{"compound": "SiH4 adsorbed on Mo(110) precovered with 10.7 F per nm²", "system": "1.12 nm² cell", "method": "rev-vdW-DF2", "remark": "the layer rearranges into a higher form than its reference, and a lower one may exist; an adsorbed state may be short-lived; it may split as it lands; the layer has a lower arrangement that the search missed", "shortest bond from adsorbate Si to surface Mo [Å]": 2.56, "shortest bond from adsorbate H to surface Mo [Å]": 1.82, "longest Si-H bond length within the adsorbate [Å]": 1.77}